{"compound": "amorphous InGaZnO4 with a low mass density of 5.24 g cm⁻³", "system": "Ga atom (bonded to 4 O; 3.97 Å from the defect) at an O vacancy (charge 0; the missing O was bonded to 2 In and 2 Zn; nearest metals In at 1.7 Å, Zn at 1.9 Å, In at 2.1 Å, Zn at 2.1 Å and Ga at 3.4 Å)", "method": "r2SCAN", "remark": "not checked against measurements; a learned potential made the glass; with the core hole its sign may differ", "Ga 1s binding energy shift without final-state effects, relative to the Ga average in the defect-free film [eV]": -0.13, "change in the atom's initial-state Ga 1s binding energy on introducing the defect [eV]": -0.19}
{"compound": "nitrided SiO2/Si(110)", "system": "Si atom (bonded to 1 O at 1.62 Å, 1 N at 1.75 Å and 2 Si at 2.30 to 2.38 Å; 1.8 Å from the defect's centre; 0.8 Å into the Si from the interface) at an N dangling bond (backed by two Si) (charge 0; spin moment 1 μB; 0.2 Å into the Si from the interface) in a stack", "method": "r2SCAN ΔSCF on HSE06 geometries", "remark": "atoms' shifts narrowly missed their lab check; one small model of the interface; the mean of any spin-split line; the defect has rebonded away from its first site; the frozen core made Si's shifts 12% too large in test molecules", "BE(Si 2p) − mean BE(Si 2p inside defect-free Si) [eV]": 1.35}
{"compound": "Al", "space_group": "Fm-3m", "system": "P on Al's site at the coherent twin boundary on (111)", "method": "r2SCAN (VASP)", "remark": "this method missed its lab check; a lower structure may be missing", "Δγ per 1% of sites (dilute random solution estimate) [mJ/m²]": -5.0}
{"compound": "clean RuAl(110) slab", "system": "Cl atom (bonded to P; one of 2 alike) of intact adsorbed PCl3, coverage 1.00 per nm²", "method": "RPBE ΔSCF on r2SCAN+rVV10 geometries", "remark": "not checked against measurements; at best metastable, as a reacted form is lower", "Cl 2p3/2 core-level shift (CLS) from Cl bound to P in gas-phase PCl3 after conversion to the vacuum scale by adding the adsorbate-free surface's work function [eV]": -2.82}
{"compound": "isolated Sb atom on a suspended pristine GaSe monolayer", "system": "at the transition state for passing through", "method": "r2SCAN+rVV10", "distance from the sheet's mid-plane [Å]": 0.61, "atoms-in-molecules (AIM) charge on Sb [e]": -0.34, "Sb magnetic moment (Hirshfeld) [μ_B]": 0.23, "total magnetisation [μ_B]": 1, "nearest-neighbor Sb–Ga distance [Å]": 2.52, "sheet distortion energy (E_dist) [eV]": 4.95}
{"compound": "polar orthorhombic (Pca21) HfO2 with Gd on 3.12% of the cation sites and Ta on 3.12% of the cation sites", "system": "stress-free, one quasi-random Hf30GdTaO64 cell", "method": "HSE06", "remark": "not checked against measurements", "lattice parameter a [Å]": 5.254, "b [Å]": 5.043, "unit-cell parameter c [Å]": 5.070}
{"compound": "the gas-phase abstraction Ni(dmap)2 + H → Ni(CH3N(CH3)CHCH(CH3)O)(dmap) + H2", "system": "dmap: 1-dimethylamino-2-propoxide", "method": "ωB97X-D3(BJ)", "length of the reacting C–H bond in the first reactant [Å]": 1.10, "Mayer bond order of the first reactant's reacting carbon–hydrogen bond": 0.90, "net charge on the Ni atom in reactant 1 by Hirshfeld partitioning [e]": 0.17, "Hirshfeld charge of the reaction-site C atom in the first reactant [e]": -0.03}
{"compound": "zinc-blende gallium arsenide", "system": "V_As, charge 0, spin 1/2, about Cs symmetry, nucleus: As with 4 Ga at 2.44 to 2.51 Å, 5.99 Å from the atom with the most spin, mean of 2 alike", "method": "PBEsol on HSE06 geometries", "remark": "this charge is never the stable one", "arsenic-75 quadrupolar coupling constant C_Q [MHz]": -22.7, "net unpaired spin inside the atomic Voronoi polyhedron [electrons]": 0.024}
{"compound": "wurtzite cadmium sulfide", "space_group": "P63mc, no. 186", "system": "Na_i", "method": "r2SCAN+rVV10 with HSE06 band edges", "remark": "a lower state may be missing", "most positive thermodynamically stable charge state [e]": 1, "q_min (lowest stable charge state) [e]": 0.00}
{"compound": "hydroxylated (0001) slab of wurtzite ZnO (bridging OH: 5.6 nm⁻²)", "system": "Mo atom (bonded to 2 O and 2 Cl, and to O of the surface) of intact adsorbed MoO2Cl2, coverage 0.92 per nm²", "method": "r2SCAN+rVV10", "remark": "the slab has an unscreened polarization field; partly dissociated, with a bond stretched by over 18%; a bond of the surface opens", "smallest bond length d(Mo–O) [Å]": 1.68, "max. Mo-O bond distance [Å]": 1.76, "smallest bond length d(Mo–Cl) [Å]": 2.48, "max. Mo-Cl bond distance [Å]": 2.69, "length of the Mo-O bond to the substrate [Å]": 1.78, "z coordinate relative to the highest non-hydrogen atom of the slab without adsorbate [Å]": 1.3}
{"compound": "3R-molybdenum disulfide", "space_group": "R3m, no. 160", "system": "P_S, on the 3a site with 3 Mo neighbours at a mean 2.40 Å, in the growth that favours it most, with chemical potentials relative to the elements of -0.28 eV for P and -0.9 eV for S", "method": "r2SCAN+rVV10 with HSE06 band edges", "remark": "not checked against measurements", "formation energy at the VBM for charge state -1 [eV]": 1.35, "defect formation energy with E_F halfway between the VBM and CBM [eV]": 0.64}
{"compound": "a free-standing (100) film of 2 cation layers cut from polar orthorhombic (Pca21) ZrO2", "system": "polar axis c, bare", "method": "LDA on r2SCAN+rVV10 geometries", "remark": "not checked against measurements; the film left that phase as it relaxed, and what it became depends on the search", "slab energy in excess of the bulk crystal divided by the total area of both surfaces [J m⁻²]": 1.548, "ΔE_tot w.r.t. the bulk P21/c phase [meV per cation]": 1283.8, "absolute vacuum-level difference between the two surfaces [eV]": 0.00}